Ca2Ir3PtSi4 in C222, Ga substituting for Si (site 2 of 3), 1 in 12 by r2SCAN+SOC => average DOS within approximately ±0.4 eV of the Fermi level 0.429 states/eV per atom
zircon ScVO4, iron incorporated on the vanadium sublattice, doped with 25% iron by HSE06 hybrid DFT => length of lattice vector a 6.763 Å, unit-cell parameter c 6.103 Å, doped-site bond distance d_avg, averaged over the 4 nearest neighbours 1.685 Å, per-atom volume change ΔV/V_0 -0.257 %
hafnon (HfSiO4) by sX-LDA => theoretical widest DOS gap near the Fermi level E_F 6.905 eV, theoretical energy of the lowest unoccupied state relative to the highest occupied state 6.905 eV; vs experiment: HfSiO4 (amorphous): band gap = 6.0 eV
Sr2RhAuN in #123, carbon incorporated on the nitrogen sublattice, 1/6 substitution by HSE06 hybrid DFT => average DOS within approximately ±0.4 eV of the Fermi level 0.332 states/eV per atom
ScMnRh2 in P4/mmm, Pt substituting for Rh, 1 in 16 by GGA-PBEsol => average DOS within approximately ±0.4 eV of the Fermi level 0.483 states/eV per atom, near-E_F spin polarization 42.12 %, M_tot per cell 34.84 Bohr magnetons, largest on-site spin moment 3.708 Bohr magnetons
Zr3Ta3Al2C4 in #156, neutral aluminum-on-tantalum antisite defect (site 2 of 3), 36-atom simulation cell, with respect to the elemental phases by HSE06 hybrid DFT (remark: doubtful: it includes the strain energy of another functional's geometry) => ΔE_f 2.3 eV
Hf2ZrNi4Si4 in C2/m, neutral Si interstitial, 33-atom cell, from the pure elements by GGA-PBEsol => ΔE_f 2.7 eV
Ni2BrCl3 in P1 by r2SCAN+rVV10 => alloy formation enthalpy from the P21/c parent compounds NiCl2 and NiBr2 3.076 meV atom⁻¹
CaTiF6 in #12 by HSE06 hybrid DFT => length of lattice vector a 10.11 Å, cell parameter along the b axis 5.837 Å, unit-cell parameter c 5.836 Å, density ρ 2.385 g/cm^3, mean nearest-neighbour (NN) spacing 1.914 Å, conventional unit-cell parameter β 125.3 °
LaCoIrGe2 in I-4m2, (100) surface, 4.1 Å film by HSE06 hybrid DFT => average DOS within approximately ±0.2 eV of the Fermi level 0.380 states/eV per atom
RhPtGe2 in #31, ruthenium incorporated on the rhodium sublattice, 1/8 substitution by r2SCAN meta-GGA => average DOS within approximately ±0.4 eV of the Fermi level 0.218 states/eV per atom
Sr2As in I4/mmm, (100) surface, 11.9 Å film by r2SCAN meta-GGA => theoretical E_gap 0.0 eV